Computed values

Within rev-vdW-DF2//r2SCAN+rVV10, α-cristobalite SiO2(101) with 4.9 × 10^14 cm⁻² single silanols, after adsorbing 3.7 × 10^14 cm⁻² HCl (1.63 nm² surface cell) is found to have a surface-modification-induced change in vacuum level relative to the electrostatic potential at the slab center of 1.00 eV.
Within DFT (r2SCAN), a Mo-vacancy complex (Mo_Rh–Va_Rh) in Rh (ground-state configuration along the migration path) (remark: the same calculation in PBEsol missed its lab check) is found to have a lowest eigenvalue of the elastic dipole tensor (positive for lattice expansion) of -6.0 eV, a median of the three elastic dipole tensor eigenvalues (positive when the crystal tends to expand) of -6.0 eV and a largest principal value of the elastic dipole tensor (positive for lattice expansion) of -5.8 eV.
The H–N complex (H_i–N_i) in baddeleyite-type HfO2 (lowest formation energy configuration for each q) was studied in DFT (r2SCAN) (remark: the pair may not be bound; not checked against measurements), where its triple donor level (2+/3+) above E_v equals 1.08 eV, its pressure dependence of the (+3/+2) level above E_V, d(E_T − E_V)/dP equals -12 meV/GPa and its pressure coefficient of E_C − ε(+3/+2) equals 18 meV/GPa.
The band of the bend of OH bonded to Al (mixed with the antisymmetric Al-O stretch of OH bonded to three Al; bend of OH bonded to three Al; 7 modes per cell) on hydroxylated (0001) face of α-Al2O3 with 5.1 singly coordinated and 5.1 multiply coordinated OH groups per nm² (cell area 1.4 nm²) was studied in rev-vdW-DF2 (remark: not checked against measurements), where its absolute IR intensity A per cell (E-field perpendicular to the surface) equals 490 km/mol.
Within r2SCAN+rVV10, a C atom (bonded to F and 2 C, and to Zn of the surface) of intact adsorbed hexafluorobutadiene on clean amorphous InGaZnO4 (surface coverage 0.86 nm⁻²) (remark: one small patch, and a learned potential made the glass; a bond of the surface opens) is found to have a C–F bond length of 1.48 Å, a C-C bond length (min) of 1.51 Å, a maximum C–C bond length of 1.52 Å, a carbon–zinc bond distance to the surface of 1.99 Å and a Δz above the uppermost heavy atom of the adsorbate-free surface of -1.1 Å.
the aqueous cleavage of the Si-O bond of SiF3-OSi(OH)3 (a cluster model of SiO2) by NH2O⁻ (3 further explicit waters, etchant at 1 mol/L, associative path) was studied in PBE0-D3(BJ)/SMD//B3LYP-D4 (remark: this method missed its lab check), where its Gibbs free energy of the reactant complex relative to the separated reactants at 25 °C equals -41.3 kJ/mol, its ΔG‡(TS1) vs. separated reactants (Si–O formation + H transfer, 25 °C) equals -28.0 kJ/mol, its free energy of intermediate 1 (adduct) at 25 °C with respect to the separated reactants equals -76.4 kJ/mol, its relative free energy at 25 °C of the adduct formed as the second intermediate, with the sum of the isolated reactants set to zero equals -53.9 kJ/mol, its free energy of adduct intermediate IM3 with respect to the isolated reactants at 25 °C equals -83.4 kJ/mol and its Gibbs free energy of TS4 (Si–O cleavage and H transfer) relative to the separated reactants at 25 °C equals -33.2 kJ/mol.
Within r2SCAN+rVV10, a Hf atom (bonded to 4 Cl, and to Ni of the surface) of intact adsorbed HfCl4 on clean NiAl(110) surface (surface coverage 1.08 nm⁻²) is found to have a length of the shortest hafnium–chlorine bond of 2.45 Å, a distance from Hf to its farthest bonded Cl neighbor of 2.46 Å, a hafnium–nickel bond distance to the surface of 2.39 Å and a Δz above the uppermost heavy atom of the adsorbate-free surface of 2.2 Å.
CH3C(C)CH2(a) → CH3C(C)CH(a) + H(a) on the Si-terminated (10-12) face of TaSi2 was studied in optB88-vdW//rev-vdW-DF2 (remark: the same calculation in rev-vdW-DF2 missed its lab check; the surface itself rearranges), where its E_a from the adsorbed reactant equals 0.68 eV.
rutile TiO2 with 1 Ca for Ti and 2 Ta for Ti in 8 formula units (lowest arrangement found, stress-free, space group Cm, the ideal rutile cell's axes a ≤ b, single domain at 0 K and fixed strain) was studied in DFT (PBEsol) (remark: the same calculation in r2SCAN+rVV10 missed its lab check; the cell is polar, so this may be a frozen ferroelectric's response; undoped rutile TiO2 comes out much too soft), where its smallest eigenvalue of the static dielectric tensor equals 60.6, its second-largest principal static dielectric constant equals 120 and its largest principal component of the total (electronic + ionic) static dielectric tensor equals 138.
Within LAK on r2SCAN geometries, an In atom (with a share of the trapped electrons; neighbours O at 2.13, 2.14, 2.16, 2.31 and 2.61 Å; nearest metal In at 2.96 Å; 3.09 Å from the defect) at interstitial H (charge -1; as a hydroxyl; nearest metals In at 2.4 Å, In at 2.5 Å, Ga at 2.8 Å, In at 2.9 Å and In at 3.0 Å) in amorphous In-Ga oxide (In:Ga = 1:1) (remark: such values missed their lab check, which had only other elements; a learned potential made the glass; it may ionize in a larger cell; metals trap two of the electrons, and in HSE06 such forms are almost never as stable as charge +1; includes a lasting rearrangement of the glass) is found to have a ¹¹⁵In quadrupole coupling C_Q (eQV_zz/h) of 247 MHz and a η_Q of 0.52.
gaseous PCl2(OiPr) (name: dichloro(isopropoxy)phosphine) was studied in ωB97M-V//ωB97X-D3(BJ), where its Cl 3p character of the orbital vacated on vertical ionization equals 43 %, its P 3p character of the orbital vacated on vertical ionization equals 29 %, its P 3s character of the orbital vacated on vertical ionization equals 18 % and its root-mean-square (RMS) radius of the orbital from which the electron is removed in vertical ionization equals 1.9 Å.
Within CCSD(T)//ωB97X-D3(BJ), gaseous SO2F2 (name: sulfuryl fluoride) is found to have an electron affinity E(optimized neutral) − E(optimized anion) of 1.11 eV.
Within rev-vdW-DF2//r2SCAN+rVV10, tetrakis(dimethylamido)hafnium adsorbed on a full inhibitor layer of ethanethiol (bound by EtSH → C2H5S* + ½ H2; 6.1 per nm²) on clean W(110) surface (1.48 nm² supercell) (remark: not checked against measurements) is found to have an adsorption energy of the intact molecule, negative when bound of -0.43 eV.
cyclo-[CH2CH2CH2CH2CH2CH2] on Al-terminated Al3Ti(110) was studied in r2SCAN+rVV10//rev-vdW-DF2 (remark: the same calculation in rev-vdW-DF2 missed its lab check on binding energies), where its ΔG of adsorption at 200 °C and a pressure of 10 Pa, harmonic adsorbate model equals 0.71 eV, its ΔG of adsorption at 300 °C and a pressure of 10 Pa, harmonic adsorbate model equals 0.93 eV and its ΔG of adsorption at 400 °C and a pressure of 10 Pa, harmonic adsorbate model equals 1.14 eV.
the gas-phase ligand exchange Pt(MeCp)(CH3)3 + AlH(CH3)2 → PtH(MeCp)(CH3)2 + Al(CH3)3 was studied in PW6B95-D3(BJ)//ωB97X-D3(BJ) (remark: not checked against measurements), where its 298 K reaction enthalpy equals -56.1 kJ/mol.
Within DFT (PBEsol), an ordered alloy with Sc substituting for 1 of 8 Ga atoms in GaAs (#216) (Ga7ScAs8 (F-43m), uncharged cell, stretched in the [111] direction with all other strains free to relax) (remark: not checked against measurements; earlier instabilities weren't tested) is found to have a theoretical tensile strength, taken at the first true-stress peak of 10.4 GPa, an engineering strain at the peak of the tensile stress–strain curve of 15 % and a change in ideal tensile strength relative to the pure host of -18.7 %.
aqueous [Cu(C2H8N2)(H2O)3]²⁺ (square pyramidal, doublet, ligand bound by 2 amine N; ligand, in any protonation state: ethylenediamine) was studied in B3LYP-D4/C-PCM with no outer waters, where its shortest bond length from Cu to the ligand's amine N equals 2.013 Å, its longest bond length from Cu to the ligand's amine N equals 2.023 Å, its distance from Cu to the nearest coordinated water oxygen equals 2.039 Å and its longest Cu–OH2 bond length equals 2.278 Å.
a short-circuited Ir(001)/KNbO3(001)/Ir(001) capacitor with a tetragonal P4mm film (17 cation planes thick, ending in KO, fcc Ir strained to fit the film, abrupt single-domain model, at the interface that the polarization points away from) was studied in r2SCAN+rVV10 (remark: not checked against measurements), where its density of atomic contacts across the interface between film-side O and electrode-side Ir equals 6.3 per nm², its closest O(film)···Ir(electrode) contact equals 1.99 Å, its avg. contact length, film O to electrode Ir equals 1.99 Å, its density of atomic contacts across the interface between film-side K and electrode-side Ir equals 31.7 per nm², its closest K(film)···Ir(electrode) contact equals 2.72 Å and its avg. contact length, film K to electrode Ir equals 3.52 Å.
An N atom (in C8H24N4Ta; bonded to 2 C and Ta, and to Ru of the surface; N-C 1.46 to 1.47 Å, N-Ta 2.08 Å, N-surface Ru 2.25 Å) of reacted Ta(NMe2)5 (split into C8H24N4Ta (on Ru) and C2H6N (on Ru)) on clean Ru(0001) surface (surface coverage 0.99 nm⁻²) was studied in PBEsol ΔSCF on r2SCAN+rVV10 geometries (remark: its lab check passed, but had no case like this; other products may be lower), where its nitrogen 1s electron binding energy below the Fermi level after calibration against a single experimental peak equals 399.09 eV.
the gas-phase reaction CH3CHNH → CH3CHN + H was studied in CCSD(T)//PBE0-D3(BJ), where its ΔH_298K of reaction equals 375.0 kJ/mol.
Within one-shot HSE06 on r2SCAN+rVV10 orbitals and geometries, a (100)-oriented freestanding β-Ga2O3 (C2/m) film 6 cation layers thick (orientation referred to a 12.2 Å × 3.0 Å × 5.8 Å cell, 2×1 periodic cell, after adsorption of 1 NH3 per 35 Å² on each face) (remark: not checked against measurements; sensitive to the arrangement of H) is found to have a shift in bulk-based ionization potential from the bare-slab value (averaged over both surfaces) of -2.64 eV.
the •Ge≡Ge3 defect near the GeO2/Ge(001) interface (0.9 Å into the Ge from interface 1, total charge 0, reaction: Ge-H + HF → Ge-F + H2) was studied in DFT (r2SCAN) (remark: one path at one site in one model; not checked against measurements), where its E_a (forward) equals 1.70 eV, its activation energy of the reverse reaction equals 1.42 eV and its reaction energy (negative = exothermic) equals 0.28 eV.
A Mn-on-C substitution in 3C-SiC was studied in hybrid DFT (HSE06) (remark: less sure for a partly filled d or f shell; this method missed its lab check), where its double donor level (+/2+) above E_v equals 1.55 eV, its double donor level (+/2+) below E_c equals 0.67 eV, its donor level (0/+) above E_v equals 2.10 eV and its donor level (0/+) below E_c equals 0.12 eV.
Ta single atom on free-standing 1H-phase MoS2 monolayer with one Re dopant occupying one Mo site (at the transition state for crossing the sheet) was studied in r2SCAN+rVV10, where its r_min(Ta–Mo) equals 2.63 Å and its deformation energy, E_def, of the 2D sheet equals 7.38 eV.
the reactant complex of the gas-phase reaction Zr(N(CH3)2)4 + HOSiH2OSiH2OH → Zr(OSiH2OSiH2OH)(N(CH3)2)3 + HN(CH3)2 (singlet; second reactant: a molecular model of a pair of neighbouring silanols; surface modeled: silica) was studied in ωB97X-D3(BJ), where its length of the Zr–N bond that is cleaved in the reaction equals 2.09 Å, its Mayer bond order of the Zr–N bond broken in the reaction equals 0.76, its length of the H–O bond that is cleaved in the reaction equals 0.99 Å, its Mayer bond order of the H–O bond broken in the reaction equals 0.88, its Zr–O distance (bond formed in the reaction) equals 3.76 Å and its Mayer bond order of the Zr–O bond formed in the reaction equals 0.00.
Co(Me-amd)2 adsorbed on Co/Si-terminated CoSi(100) (Me-amd: N,N'-dimethylacetamidinate) was studied in r2SCAN+rVV10//rev-vdW-DF2 (remark: the same calculation in rev-vdW-DF2 missed its lab check on binding energies; the energy of spin polarization is rev-vdW-DF2's; may be bound too weakly, as this method favours another spin; the slab's lower magnetic state isn't used), where its ΔG of adsorption at 200 °C and a pressure of 10 Pa, harmonic adsorbate model equals -3.00 eV, its ΔG of adsorption at 300 °C and a pressure of 10 Pa, harmonic adsorbate model equals -2.61 eV and its ΔG of adsorption at 400 °C and a pressure of 10 Pa, harmonic adsorbate model equals -2.22 eV.
gaseous PH2(NEt2) (name: (diethylamino)phosphine) was studied in ωB97M-V//ωB97X-D3(BJ) (remark: not checked against measurements), where its vertical ionisation energy (VIE) equals 8.46 eV and its adiabatic ionization energy (AIE) equals 7.63 eV.
A Zn atom (bonded to 3 O; to 4 O without the defect; 1.71 Å from the defect) at an O vacancy (charge 0; the missing O was bonded to 1 Ga and 2 Zn; nearest metals Ga at 1.6 Å, Zn at 1.6 Å, Zn at 1.7 Å, Zn at 3.2 Å and Ga at 3.3 Å) in amorphous gallium-zinc oxide (1:5 Ga:Zn) was studied in DFT (r2SCAN) (remark: such values missed their lab check; a learned potential made the glass), where its nuclear quadrupole coupling constant C_Q of ⁶⁷Zn equals 15.9 MHz and its η_Q equals 0.73.
the gas-phase dissociative electron attachment e⁻ + iBu → iPr⁻ + CH2 (parent molecule: isobutyl radical) was studied in CCSD(T)//ωB97X-D3(BJ) (remark: not checked against measurements), where its thermochemical reaction threshold ΔE(0 K) equals 4.32 eV.
Within r2SCAN on HSE06 geometries, interstitial Ru in diamond cubic Si (Fd-3m) (charge +1, spin 1/2, about D2d symmetry, nucleus: Si with 4 Si at 2.35 to 2.37 Å, 4.51 Å from the atom with the most spin, mean of 8 alike) is found to have an atomic spin population (Voronoi partitioning) of 0.003 electrons.
Within rev-vdW-DF2, an ordered monolayer of the alkyne C10H18 (R-C≡CH → RCC* + ½ H2, R = octyl) on bare Cu(100) surface (5.26 × 10¹⁴ molecules/cm², 2 per cell) (remark: this kind of calculation missed its lab check; such tilts were far too large) is found to have an average tail tilt angle from the surface normal of 19.5 °.
Within HSE06 on r2SCAN geometries, slip by 1/2[1-10] on the (111) plane in InAs (#216) (shuffle-set slip, 10×10²⁰ conduction electrons per cubic centimeter) (remark: not checked against measurements; the cell has little or no gap) is found to have a γ_us (normal and lateral relaxation) of 593 mJ/m².